{"formula": "LiRhSbY", "sg": "F-43m, cubic", "xc": "TM", "conduction-band effective mass [mₑ]": 0.42}
{"formula": "AlCuPtZr", "sg": "F-43m, cubic", "xc": "MACE-MPA-0 (machine-learned potential)", "formation energy per atom [eV per atom]": -0.74}
{"formula": "MnVZr2", "sg": "R-3m, rhombohedral", "case": "in the Zr2VW lattice", "xc": "optB86b-vdW", "N(E) within ~0.4 eV of E_F [states/eV per atom]": 1.298, "highest spin moment of any atom [μB]": 1.951}
{"formula": "NaSeTeY", "sg": "I212121, orthorhombic", "xc": "PBEsol", "static dielectric constant ε_0": 13.2}
{"formula": "Hf3SnO8", "sg": "Immm", "xc": "HSE06", "calculated lowest direct bandgap [eV]": 4.441}
{"formula": "K2ZnO2", "sg": "I4/mmm", "xc": "PET-OMat-S (machine-learned potential)", "lowest zone-center optical phonon frequency (negative if imaginary) [cm-1]": 63.82, "κ_l,avg (300 K) [W/(m K)]": 1.830, "in-plane (⊥ c) lattice thermal conductivity at 300 K [W/(m K)]": 1.492, "c-axis κ_lat at 300 K [W/(m K)]": 2.507, "Tr(κ_L)/3 at 300 K with zero isotopic mass variance [W/(m K)]": 1.842}
{"formula": "Ca2MgRu2", "sg": "Immm", "xc": "HSE06", "N(E) within ~0.2 eV of E_F [states/eV per atom]": 0.264}
{"formula": "Al2GaGeLa2", "sg": "Amm2, orthorhombic", "xc": "r²SCAN+SOC", "N(E) within ~0.4 eV of E_F [states/eV per atom]": 0.431}
{"formula": "Cl2CuK", "sg": "R-3m, rhombohedral", "xc": "PBEsol", "static dielectric constant ε_0": 3.5}
{"formula": "O6Os2Sr", "sg": "P-31m, trigonal", "xc": "HISS", "atomic volume [A^3/atom]": 13.7}
{"formula": "titanium orthosilicate", "sg": "I-4, tetragonal", "case": "biaxial ε_∥ = +2%, (001) plane", "xc": "PBEsol", "calculated lowest direct bandgap [eV]": 4.156}
{"formula": "AlCuIr2", "sg": "P4mm, tetragonal", "xc": "PET-MAD-S 1.6 (machine-learned potential)", "formation energy per atom [eV per atom]": -0.23}
{"formula": "KInS", "sg": "P21/m", "case": "+3% biaxial strain in the (001) plane", "xc": "OFR2", "strain energy per atom [meV atom⁻¹]": 3.173, "mean biaxial stress (tension positive) [GPa]": 0.720}
{"formula": "C4HfSi2V", "sg": "P3m1, trigonal", "xc": "PBEsol", "atomic volume [A^3/atom]": 11.8}
{"formula": "AsBaISr", "sg": "R3m, rhombohedral", "xc": "optB88-vdW", "isotropic shear modulus μ (Hill approximation) [GPa]": 17.02, "aggregate Young's modulus Y (VRH) [GPa]": 42.55, "C11 [GPa]": 54.20, "C12 [GPa]": 15.81, "C13 [GPa]": 18.30}
{"formula": "C3Ti4", "sg": "R3m, rhombohedral", "xc": "r2SCAN", "calculated E_gap [eV]": 0.00}